Simulation summary

PET-OMat-S (machine-learned potential) run on MnRh5Cu2 (I4/mmm) finished: bulk elastic modulus = 170 GPa
r²SCAN run on tetragonal WCr2PtC (No. 123) finished: bulk elastic modulus = 225 GPa
EAM (force field) run on orthorhombic Fe5PtPdNi (No. 74) finished: bulk elastic modulus = 149 GPa
SevenNet-0 (machine-learned potential) run on FeCo3Ni2 (Cmmm) finished: bulk elastic modulus = 143 GPa
MACE-MPA-0+D3(BJ) (machine-learned potential) run on cubic Ba2GaNbO6 (No. 225) finished: bulk elastic modulus = 152 GPa
HSE run on hexagonal Zr6CrSb2 (No. 189) finished: bulk elastic modulus = 119 GPa
PET-OMat-S (machine-learned potential) run on monoclinic ordered Zr2Al0.5In0.5 (No. 8) finished: bulk elastic modulus = 98 GPa
PET-MAD-S 1.6 (machine-learned potential) run on tetragonal TaNbWRu3 (No. 99) finished: bulk elastic modulus = 213 GPa
GGA-PBEsol run on Nb5WCr4 (P4/mmm) finished: bulk elastic modulus = 226 GPa
PET-MAD-S 1.6 (machine-learned potential) run on B4NP2As (P3m1) finished: bulk elastic modulus = 170 GPa
GGA-PBEsol run on orthorhombic Rb2SnSb2 (No. 72) finished: bulk elastic modulus = 15 GPa
r²SCAN run on orthorhombic Lu5TiZn6 (No. 71) finished: bulk elastic modulus = 76 GPa